First-principles data

r²SCAN+D3(BJ) gives TiMo3SSe7 (Pm) a formation energy of -0.85 eV/atom.